| formula | symmetry | case | method | remark | E_f [eV] |
|---|---|---|---|---|---|
| Zr4PtAg | No. 123 | neutral Zr-on-Ag antisite (ZrAg), 24-atom simulation cell, with respect to the elemental phases | HSE06 | doubtful: it includes the strain energy of another functional's geometry | 1.28 |
| ZrTiSe2Te2 | - | neutral Se vacancy (VSe) in a sheet, 36-atom simulation cell, with respect to the elemental phases | PET-MAD-S 1.6 (machine-learned potential) | - | 2.02 |
| MgZn7S7Te | No. 1 | neutral S vacancy (VS) (site 6 of 7), 32-atom simulation cell, with respect to the elemental phases | HSE06 | - | 3.96 |
| Cd2HgSeTe2 | No. 8 | neutral Te vacancy (VTe) (next to 2 Cd and 2 Hg), 36-atom simulation cell, with respect to the elemental phases | r²SCAN | - | 1.91 |
| Tl5Te2Br | No. 140 | neutral Tl-on-Te antisite (TlTe), 32-atom simulation cell, with respect to the elemental phases | PET-MAD-S 1.6 (machine-learned potential) | - | 2.23 |
| La2SnGe2 | P4/mbm | neutral La-on-Sn antisite, 30-atom cell, from the pure elements | vdW-DF3-opt2 | doubtful: it includes the strain energy of another functional's geometry | 0.29 |
| Co3Cu3S8 | No. 166 | neutral Co vacancy (VCo), 28-atom simulation cell, with respect to the elemental phases | SOGGA | doubtful: it includes the strain energy of another functional's geometry | 3.04 |
| Sn5Ge9Si2 | No. 8 | neutral Sn-on-Ge antisite (SnGe) (site 7 of 9), 48-atom simulation cell, with respect to the elemental phases | PBEsol | doubtful: it relaxed to a cell whose proportions differ from the given one's by over 8% | 0.00 |
| MgGa2HfO6 | R3 | neutral Mg-on-Ga antisite (site 1 of 2), 40-atom cell, from the pure elements | PBEsol | - | 0.33 |
| Sc3Ru2In3 | No. 157 | neutral interstitial In (In_i), 24-atom simulation cell, with respect to the elemental phases | r2SCAN+D3(BJ)+SOC | doubtful: it includes the strain energy of another functional's geometry | 1.28 |
| Hf3TiS7Se | Cm | neutral Se-on-S antisite (site 3 of 7), 36-atom cell, from the pure elements | HSE06+D3(BJ) | doubtful: it includes the strain energy of another functional's geometry | 0.50 |
| MgY4Te5 | No. 87 | neutral interstitial Y (Y_i), 30-atom simulation cell, with respect to the elemental phases | r²SCAN | - | 2.26 |